Simulation summary

Calculations on O vacancy with added Cl near the amorphous SiO$_{2}$/amorphous InGaZnO$_{4}$ interface (a-InGaZnO$_{4}$ side of interface 1, d = 3.3 Å) with r2SCAN meta-GGA (remark: one site in one model; includes a wider rearrangement of the stack; not checked against measurements) yield an E$_{b}$(Cl) at constant q = +1 (vs. free Cl atom, E$_{b}$ > 0 means bound) of 3.15 eV.
With HSE06 hybrid DFT, we obtain for O vacancy with added Cl near the amorphous Al$_{2}$O$_{3}$/amorphous InGaZnO$_{4}$ interface (a-Al$_{2}$O$_{3}$ side of interface 1, d = 0.6 Å) (remark: one site in one model; a lower structure may be missing; not checked against measurements) a chlorine binding energy (positive when bound, relative to the free atom) for E$_{F}$ at the top of the valence band of amorphous InGaZnO$_{4}$ of -0.73 eV, an energy required to remove the Cl atom to a free atom, with the Fermi level at midgap of amorphous InGaZnO$_{4}$ of 0.58 eV and a binding energy of Cl relative to a free Cl atom (positive if bound), Fermi level at the CBM of amorphous InGaZnO$_{4}$ of 1.89 eV.
With HSE06 hybrid DFT, we obtain for a Si dangling bond (backed by three Si, a model of the Pb1 centre) with added Cl near the interface of Si$_{4}$O$_{5}$N$_{2}$/Si(001) interface (z = 1.1 Å into Si, with z = 0 at interface 2) (remark: one site in one model; the site was built around H, so may be tight; a lower structure may be missing; not checked against measurements) an E$_{b}$(Cl) at constant q = 0 (vs. free Cl atom, E$_{b}$ > 0 means bound) of 2.57 eV, a binding energy E$_{b}$ with respect to a free Cl atom (E$_{F}$ at the Si VBM, E$_{b}$ > 0 if bound) of 2.44 eV, an E$_{b}$ vs. free Cl atom (E$_{F}$ at Si midgap, positive if bound) of 2.57 eV and a BE relative to gas-phase atomic Cl (E$_{C}$ − E$_{F}$ = 0 in Si, positive = favorable binding) of 2.57 eV.
Calculations on O vacancy with added Cl near the amorphous Al$_{2}$O$_{3}$/amorphous InGa$_{3}$Zn$_{2}$O$_{8}$ interface (a-InGa$_{3}$Zn$_{2}$O$_{8}$ side of interface 1, d = 0.3 Å) with r2SCAN meta-GGA (remark: one site in one model; not checked against measurements) yield an E$_{b}$(Cl) at constant q = +1 (vs. free Cl atom, E$_{b}$ > 0 means bound) of 3.49 eV.
Calculations on Cl added to a threefold-coordinated C atom (bonded to three Si) near the interface of SiO$_{2}$ with the polar surfaces of 4H-SiC (at a depth of 0.9 Å in 4H-SiC, measured from interface 2 between its C face (000-1) and SiO$_{2}$) with HISS (remark: one site in one model; the site was built around H, so may be tight; a lower structure may be missing; not checked against measurements) yield an E$_{b}$(Cl) at constant q = 0 (vs. free Cl atom, E$_{b}$ > 0 means bound) of 2.24 eV, a binding energy with respect to free atomic chlorine (positive when bound) for E$_{F}$ at the valence band edge of 4H-SiC of 2.24 eV, an E$_{bind}$(Cl) (isolated-atom reference, exothermic positive, E$_{F}$ at midgap of 4H-SiC) of 2.24 eV and a Cl binding energy E$_{b}$ (free-atom reference, positive if bound, E$_{F}$ at the 4H-SiC CBM) of 0.84 eV.
With HISS, we obtain for a Si dangling bond (backed by three Si) with added Cl near the interface of HfO2 on Si(001) (0.6 Å into the Si from interface 1, the upper (001) face of Si against HfO2) (remark: one site in one model; the site was built around H, so may be tight; a lower structure may be missing; not checked against measurements) an E$_{b}$(Cl) at constant q = 0 (vs. free Cl atom, E$_{b}$ > 0 means bound) of 3.08 eV, an E$_{b}$ vs. free Cl atom (E$_{F}$ at Si midgap, positive if bound) of 3.08 eV and a BE relative to gas-phase atomic Cl (E$_{C}$ − E$_{F}$ = 0 in Si, positive = favorable binding) of 2.86 eV.
With HSE06 hybrid DFT, we obtain for a Ge DB (back bonds: 2 Ge, 1 O) + Cl near the Al$_{2}$O$_{3}$/Ge(001) interface (0.8 Å inside the Ge from interface 1, where its top (001) surface meets Al$_{2}$O$_{3}$) (remark: one site in one model; the site was built around H, so may be tight; a lower structure may be missing; not checked against measurements) an E$_{b}$(Cl) at constant q = 0 (vs. free Cl atom, E$_{b}$ > 0 means bound) of 3.21 eV, a binding energy E$_{b}$ with respect to a free Cl atom (E$_{F}$ at the Ge VBM, E$_{b}$ > 0 if bound) of 3.21 eV, an E$_{b}$ vs. free Cl atom (E$_{F}$ at Ge midgap, positive if bound) of 2.97 eV and a BE relative to gas-phase atomic Cl (E$_{C}$ − E$_{F}$ = 0 in Ge, positive = favorable binding) of 2.64 eV.
With r2SCAN meta-GGA, we obtain for a Si dangling bond (backed by three O) with added Cl near the interface of SiO2 on Si0.75Ge0.25(110) strained to Si (a-SiO$_{2}$ side of interface 2, d = 4.3 Å) (remark: one site in one model; the site was built around H, so may be tight; a lower structure may be missing; not checked against measurements) an E$_{b}$(Cl) at constant q = 0 (vs. free Cl atom, E$_{b}$ > 0 means bound) of 4.82 eV, an E$_{bind}$(Cl) (relative to the isolated atom, ε$_{F}$ at the VBM of Si$_{0.75}$Ge$_{0.25}$, positive if exothermic) of 4.53 eV, an E$_{bind}$(Cl) (isolated-atom reference, exothermic positive, E$_{F}$ at midgap of Si$_{0.75}$Ge$_{0.25}$) of 4.80 eV and an energy released on binding a free Cl atom with the Fermi level at the bottom of the Si$_{0.75}$Ge$_{0.25}$ conduction band of 4.82 eV.